Calculated properties

compound & system & method & remark & result \\
\hline
aqueous wet-etch step in which two HF together break the Si-O bond of the SiO$_{2}$ model Si(OH)$_{3}$-OSi(OH)$_{3}$ & 3 additional explicit water molecules, 1 M preassociated etchant, associative pathway & ωB97M-V/SMD//B3LYP-D4 & this method missed its lab check & ΔG$_{RC}$ relative to isolated reactants (T = 25 °C) 22.1 kJ/mol; ΔG‡(TS1) vs. separated reactants (Si–F formation, 25 °C) 50.6 kJ/mol; free energy ΔG of the reaction intermediate referenced to infinitely separated reactants (adduct, 25 °C) 33.9 kJ/mol; Gibbs energy change from the separated reactants to transition state 2 (Si–O bond scission accompanied by 2 hydrogen transfers) at 25 °C 41.7 kJ/mol; G(product complex) − G(separated reactants) at 25 °C 13.4 kJ/mol \\
Si-O bond cleavage in Si(OH)F$_{2}$-OH by HF$_{2}$⁻ in aqueous solution & 3 additional explicit water molecules, 1 M etchant, associative mechanism & LC-ωPBE-D3(BJ)/SMD//B3LYP-D4 & this method missed its lab check & ΔG$_{RC}$ relative to isolated reactants (T = 25 °C) 4.9 kJ/mol; ΔG‡(TS1) vs. separated reactants (Si–F formation, 25 °C) 24.5 kJ/mol; relative free energy ΔG of the adduct IM1 at 25 °C (separated reactants taken as zero) -2.1 kJ/mol; free energy of the second transition state (Si–O bond formation and hydrogen transfer) with respect to the isolated reactants at 25 °C 30.9 kJ/mol; G(INT2, adduct) − G(separated reactants) at 25 °C 18.3 kJ/mol; free energy of the third transition state (Si-O bond breaking with hydrogen transfer) with respect to the isolated reactants at 25 °C 33.4 kJ/mol \\
aqueous oxidation of the Si-H bond of Si(OSiH3)3-H (a cluster model of silicon's native oxide) by H2O2 & microsolvated by 3 additional H2O, c(etchant) = 1 mol/L, oxidation in multiple steps & ωB97M-V/C-PCM//B3LYP-D4 & this method missed its lab check & ΔG$_{RC}$ relative to isolated reactants (T = 25 °C) 36.5 kJ/mol; free energy ΔG of the reaction intermediate referenced to infinitely separated reactants (adduct, 25 °C) 94.7 kJ/mol; TS2 free energy relative to the sum of the isolated reactants (H-O forms as Si-H and O-O break with H transfer, T = 25 °C) 134.0 kJ/mol; G(product complex) − G(separated reactants) at 25 °C -422.4 kJ/mol \\
Si–Si bond rupture on H₂O attack in aqueous medium (silicon represented by the cluster Si(SiH$_{3}$)(OH)$_{2}$–SiH$_{3}$) & in neat water with 3 additional explicit waters, direct route without adduct formation & DLPNO-CCSD(T)/CBS//B3LYP-D4 plus ωB97M-V/SMD solvation & this method missed its lab check & ΔG$_{RC}$ relative to isolated reactants (T = 25 °C) 11.9 kJ/mol; ΔG(TS1) vs. separated reactants (Si-O forms, Si-Si breaks, H transfer, 25 °C) 100.7 kJ/mol; G(intermediate) − G(separated reactants) at 25 °C (bond broken, new group on the center) 86.7 kJ/mol; Gibbs energy ΔG of transition state 2 (transfer of hydrogen) relative to the infinitely separated reactants at 25 °C 87.1 kJ/mol; G(product complex) − G(separated reactants) at 25 °C -94.2 kJ/mol \\
GeH(GeH$_{3}$)(SiH$_{3}$)-GeH$_{3}$ + HF reaction in water (Ge-Ge cleavage, SiGe cluster model) & 1 M etchant, +3 explicit H2O, direct reaction, no adduct formed & PBE0-D3(BJ)/SMD//B3LYP-D4 & this method missed its lab check & ΔG$_{RC}$ relative to isolated reactants (T = 25 °C) 25.6 kJ/mol; relative free energy of the TS (Ge-F formation, Ge-Ge cleavage and 4 H transfers, separated reactants = 0, 25 °C) 170.7 kJ/mol; G(product complex) − G(separated reactants) at 25 °C 56.4 kJ/mol \\
aqueous cleavage of the Sn-O bond of Sn(CH3)(OH)2-OSn(OH)2CH3 (a cluster model of a tin-oxo resist) by water & hydrolysis in pure water, 3 additional explicit water molecules & ωB97M-V/C-PCM//B3LYP-D4 & this method missed its lab check; includes the metal's uptake of water; the metal may hold too few waters; forms with a further bridge, which can be much lower, were left out & ΔG$_{RC}$ relative to isolated reactants (T = 25 °C) 4.0 kJ/mol; transition-state Gibbs energy with respect to the separated reactants (Sn–O scission, 25 °C) 19.7 kJ/mol; G(product complex) − G(separated reactants) at 25 °C 12.2 kJ/mol \\
solution-phase Si-Si bond oxidation of Si(SiH$_{3}$)F$_{2}$-SiH$_{3}$ (Si cluster model, oxidizer: Cl$_{2}$, solvent: water) & microsolvated by 3 additional H2O, c(etchant) = 1 mol/L, oxidation in multiple steps & DLPNO-CCSD(T)/CBS//B3LYP-D4 plus ωB97M-V/SMD solvation & this method missed its lab check & ΔG$_{RC}$ relative to isolated reactants (T = 25 °C) 30.7 kJ/mol; activation free energy ΔG‡ from the isolated reactants to TS1 at 25 °C (H transfer with formation of the Si-O bond) 68.6 kJ/mol; free energy ΔG of the reaction intermediate referenced to infinitely separated reactants (adduct, 25 °C) 52.7 kJ/mol; G$_{rel}$ of TS2 (Si–Cl formation, Si–Si and Cl–Cl scission, 25 °C, zero at isolated reactants) 81.1 kJ/mol; G(product complex) − G(separated reactants) at 25 °C -391.3 kJ/mol \\
water-induced phosphorus–oxygen bond rupture in a cluster model of P2O5–SiO2 glass, PO(OH)$_{2}$-OPO(OH)$_{2}$, in aqueous media & in neat water with 3 additional explicit waters, direct route without adduct formation & ωB97M-V/C-PCM//B3LYP-D4 & this method missed its lab check & ΔG$_{RC}$ relative to isolated reactants (T = 25 °C) -32.4 kJ/mol; activation free energy with respect to the isolated reactants at 25 °C (P–O scission with new P–O bond formation and 3 H transfers) 76.6 kJ/mol; G(product complex) − G(separated reactants) at 25 °C -62.8 kJ/mol \\
aqueous-phase oxidation of Ge(SiH$_{3}$)(OH)$_{2}$-SiH$_{3}$ (a model cluster for SiGe) with H$_{2}$O$_{2}$ at the Ge-Si bond & microsolvated by 3 additional H2O, c(etchant) = 1 mol/L, oxidation in multiple steps & r2SCAN-D4/SMD//B3LYP-D4 & this method missed its lab check & ΔG$_{RC}$ relative to isolated reactants (T = 25 °C) 10.1 kJ/mol; G(TS1) − ΣG(isolated reactants) at 25 °C (Si–O bond formation and 2 H transfers) 64.6 kJ/mol; G$_{rel}$ of the first intermediate (uncleaved bond) at 25 °C, referenced to the free reactants 62.8 kJ/mol; G$_{rel}$(TS2) at 25 °C (Ge–Si bond rupture, isolated reactants = 0) 68.3 kJ/mol; G$_{rel}$ of Int2 (bond cleaved without replacement, T = 25 °C, isolated reactants as zero) 32.9 kJ/mol; Gibbs energy of the third transition state relative to the separated reactants (Ge-O forms, O-O breaks and 2 H transfers, 25 °C) 42.8 kJ/mol \\
aqueous oxidation of the Si-Si bond of Si(SiH3)(NH2)(OH)-SiH3 (a cluster model of silicon with nitrogen) by peracetic acid & microsolvated by 3 additional H2O, c(etchant) = 1 mol/L, oxidation in multiple steps & PBE0-D3(BJ)/SMD//B3LYP-D4 & this method missed its lab check & ΔG$_{RC}$ relative to isolated reactants (T = 25 °C) 12.7 kJ/mol; ΔG‡(TS1) vs. separated reactants (Si–O formation, 25 °C) 41.7 kJ/mol; free energy ΔG of the reaction intermediate referenced to infinitely separated reactants (adduct, 25 °C) -6.2 kJ/mol; Gibbs energy of the second transition state relative to the separated reactants (2 Si-O bonds form, Si-Si breaks and O-O breaks, 25 °C) 17.4 kJ/mol; G(product complex) − G(separated reactants) at 25 °C -522.6 kJ/mol \\
aqueous reaction of water with the GeTe model cluster GeH$_{2}$(OH)-TeGeH$_{3}$ that breaks the Ge–Te bond & in neat water with 3 additional explicit waters, direct route without adduct formation & ωB97M-V/SMD//B3LYP-D4 & this method missed its lab check & ΔG$_{RC}$ relative to isolated reactants (T = 25 °C) 15.0 kJ/mol; free-energy barrier from the separated reactants for Ge–O bond formation and Ge–Te bond cleavage with hydrogen transfer at 25 °C 67.7 kJ/mol; G(product complex) − G(separated reactants) at 25 °C 53.3 kJ/mol \\
the aqueous cleavage of the Si-N bond of Si(NHSiH3)3-NH2 (a cluster model of silicon nitride) by H2F3⁻ & 3 further explicit waters, etchant at 1 mol/L, associative path & r2SCAN-D4/SMD//B3LYP-D4 & this method missed its lab check & ΔG$_{RC}$ relative to isolated reactants (T = 25 °C) -8.3 kJ/mol; ΔG‡(TS1) vs. separated reactants (Si–F formation, 25 °C) 14.8 kJ/mol; free energy ΔG of the reaction intermediate referenced to infinitely separated reactants (adduct, 25 °C) -49.9 kJ/mol; G(TS2) − G(separated reactants) for Si–N bond breaking with H transfer at 25 °C -21.8 kJ/mol; G(product complex) − G(separated reactants) at 25 °C -91.8 kJ/mol \\
Ge–Si bond cleavage in GeH$_{3}$-SiH$_{3}$ (a cluster model of SiGe) by HF$_{2}$⁻ in aqueous solution & 1 M etchant, +3 explicit H2O, direct reaction, no adduct formed & LC-ωPBE-D3(BJ)/SMD//B3LYP-D4 & this method missed its lab check & ΔG$_{RC}$ relative to isolated reactants (T = 25 °C) 26.7 kJ/mol; free-energy barrier from the separated reactants for Ge–F bond formation and Ge–Si bond cleavage with hydrogen transfer at 25 °C 175.8 kJ/mol; G(product complex) − G(separated reactants) at 25 °C 24.0 kJ/mol \\
aqueous oxidation of the Si-H bond of Si(SiH3)(PH2)(OH)-H (a cluster model of silicon with phosphorus) by H2O2 & microsolvated by 3 additional H2O, c(etchant) = 1 mol/L, oxidation in multiple steps & ωB97M-V/SMD//B3LYP-D4 & this method missed its lab check & ΔG$_{RC}$ relative to isolated reactants (T = 25 °C) 24.8 kJ/mol; free energy ΔG of the reaction intermediate referenced to infinitely separated reactants (adduct, 25 °C) 79.4 kJ/mol; TS2 free energy relative to the sum of the isolated reactants (H-O forms as Si-H and O-O break with H transfer, T = 25 °C) 120.7 kJ/mol; G(product complex) − G(separated reactants) at 25 °C -425.3 kJ/mol \\
the aqueous cleavage of the Si-N bond of Si(NH2)3-NHSi(OH)3 (a cluster model of silicon nitride) by HF with H3O⁺ & 3 further explicit waters, etchant at 1 mol/L, its parts already together, associative path & ωB97M-V/SMD//B3LYP-D4 & this method missed its lab check & ΔG$_{RC}$ relative to isolated reactants (T = 25 °C) -37.0 kJ/mol; ΔG‡(TS1) vs. separated reactants (Si–F formation, 25 °C) -30.3 kJ/mol; relative free energy ΔG of the adduct IM1 at 25 °C (separated reactants taken as zero) -122.1 kJ/mol; ΔG(separated reactants → transition state 2) for forming the Si–O bond at 25 °C -72.8 kJ/mol; G(INT2, adduct) − G(separated reactants) at 25 °C -81.4 kJ/mol; relative Gibbs energy of intermediate 3 (adduct, 25 °C, separated reactants = 0) -94.4 kJ/mol \\
Ge-Si bond breaking by H2O, with assistance from NH$_{3}$, in the water-solvated Ge(SiH$_{3}$)(OH)$_{2}$-SiH$_{3}$ cluster model of SiGe & 3 additional explicit water molecules, 1 M etchant, associative mechanism & ωB97M-V/C-PCM//B3LYP-D4 & this method missed its lab check & ΔG$_{RC}$ relative to isolated reactants (T = 25 °C) 16.3 kJ/mol; relative free energy ΔG of the adduct IM1 at 25 °C (separated reactants taken as zero) 49.7 kJ/mol; relative free energy of the bond-cleaved second intermediate bearing a new group on its center (25 °C, sum of isolated reactants set to zero) 105.3 kJ/mol; Gibbs free energy of TS3 (H transfer) relative to the separated reactants at 25 °C 110.4 kJ/mol; G(product complex) − G(separated reactants) at 25 °C -12.9 kJ/mol \\